We ran DD-PBE0 on HSE06 geometries on Mg on Si's site next to Si on N's site in beta-Si3N4 in P63/m (charge -2, spin 1/2, on the N site with 3 Si at a mean 1.74 Å, about Cs symmetry, nucleus: Si with 2 Si at 2.21 Å and 1 Mg at 2.46 Å, part of the defect and with the most spin) and found that its atomic spin population (Voronoi partitioning) is 0.473 electrons.
When a N–F defect pair (N_{O}–F_{O}) in hexagonal La2O3 (charge -1, spin 1/2, on the O site with 6 La at a mean 2.73 Å and the O site with 4 La at a mean 2.39 Å, about Cs symmetry, nucleus: La with 1 N at 2.30 Å and 6 O at 2.38 to 2.83 Å, 6.69 Å from the atom with the most spin) is calculated with DD-PBE0 on HSE06 geometries (remark: this charge is never the stable one; the defect's images may have set the spin's place), the atomic spin population (Voronoi partitioning) is 0.011 electrons.
When a F–Sc defect pair (F_{i}–Sc_{Ga}) in wurtzite GaN in P6_3mc (charge 0, spin 1/2, about Cs symmetry, nucleus: Sc with 1 F at 1.94 Å and 4 N at 2.04 to 2.46 Å, part of the defect, 3.12 Å from the atom with the most spin) is calculated with r²SCAN on HSE06 geometries (remark: this charge is never the stable one), the atomic spin population (Voronoi partitioning) is -0.002 electrons.
When a La–C defect pair (La_{Hf}–C_{O}) in monoclinic HfO2 in P2_1/c (charge -2, spin 1/2, on the O site with 4 Hf at a mean 2.20 Å, about C1 symmetry, nucleus: La with 6 O at 2.25 to 2.46 Å and 1 C at 2.37 Å, part of the defect, 2.37 Å from the atom with the most spin) is calculated with r²SCAN on HSE06 geometries, the atomic spin population (Voronoi partitioning) is 0.089 electrons.